crystal, case, method, remark, Hf-177 isotropic HFCC [MHz], axial part (A∥ − A_iso)/2 of the ¹⁷⁷Hf hyperfine tensor [MHz]
m-hafnium oxide, "niobium–hydrogen complex (Nb_Hf–H_i), charge +1, spin 1/2, about C1 symmetry, nucleus: Hf with 7 O at 2.04 to 2.24 Å, 3.52 Å from the atom with the most spin", HSE06, hardly checked against measurements for such a metal; the isotropic part lacks core polarization, 12.0, 0.50